Computed values

rVV10 gives Nb₂Sn₃S₁₀ (C2/m) a minimum optical phonon frequency ω_min at the Γ point (imaginary modes negative) of -88.85 1/cm.
PET-OMAD-S (machine-learned potential) predicts that Zr2Nb2CN (P3m1) has a minimum optical phonon frequency ω_min at the Γ point (imaginary modes negative) of 47.53 1/cm.